DFT results

Crystal, Space group, Functional, Electric field gradient Vzz at Ni [×10²¹ V/m²], Nickel electric field gradient (EFG) asymmetry parameter, Magnitude of CQ(Ni) [MHz], max. NQR freq. (Ni) [MHz], Electric field gradient Vzz at Pd [×10²¹ V/m²], Palladium electric field gradient (EFG) asymmetry parameter
NiPdGe2, Pmc21, r²SCAN, 0.92, 0.98, 3.59, 2.06, 2.92, 0.71